Simulation summary

Task: estimate the r2SCAN+rVV10 result for SrSnGe2S6 (space group C2/c).
Answer: formation energy -0.78 eV/atom

Task: estimate the r2SCAN+U result for Ca₃Mn₂O₁₂Si₃ (space group No. 88).
Answer: formation energy -3.03 eV/atom

Task: estimate the r2SCAN result for Zr6Fe7 (space group R-3m).
Answer: formation energy -0.10 eV/atom

Q: What does r2SCAN give for Ba2La2Si4O13 (space group P-1)?
A: The formation energy is -3.38 eV/atom.

Task: estimate the r2SCAN result for CeGdS₂ (space group No. 166).
Answer: formation energy -2.31 eV/atom

Q: What does r2SCAN give for Al₂Pd₃Y₃ (space group No. 193)?
A: The formation energy is -0.82 eV/atom.

Q: What does r2SCAN give for AgHf₂ (space group No. 139)?
A: The formation energy is -0.10 eV/atom.

Task: estimate the r2SCAN result for Ge₂MgO₆Sr (space group No. 15).
Answer: formation energy -2.34 eV/atom

Measurements on O2Zr (monoclinic, P21/c) find a formation enthalpy of -1080 kJ/mol (298 K).
Q: What does r2SCAN give for O₂Zr (space group No. 125)?
A: The formation energy is -3.71 eV/atom.

Task: estimate the r2SCAN result for Mg₂RuSc₂ (space group No. 139).
Answer: formation energy -0.35 eV/atom

Q: What does r2SCAN+U+rVV10 give for RbMnPuCl6 (space group P-31c)?
A: The formation energy is -2.10 eV/atom.

Q: What does r2SCAN+rVV10 give for B₂HfO₆Tl₂ (space group No. 166)?
A: The formation energy is -2.50 eV/atom.

Q: What does r2SCAN+rVV10 give for C14H14Cu2I2N4 (space group C2/c)?
A: The formation energy is -0.02 eV/atom.

Q: What does r2SCAN+U give for F₅MoRa (space group No. 19)?
A: The formation energy is -3.40 eV/atom.

Task: estimate the r2SCAN result for AlNi₄SbZr₂ (space group No. 164).
Answer: formation energy -0.62 eV/atom

Q: What does r2SCAN+U give for NiO₄Te (space group No. 74)?
A: The formation energy is -1.05 eV/atom.